DFT results

- bare Pt(111), C atom (bonded to 3 H and Si; one of 2 alike) of intact adsorbed SiMe2(NMe2)2, coverage 0.94 per nm²: RPBE ΔSCF on r2SCAN+rVV10 geometries (remark: not checked against measurements) work-function-corrected C 1s BE shift (adsorbate-free surface Φ added) relative to C bonded to 3 H and Si in gas-phase Me2Si(NMe2)2 0.21 eV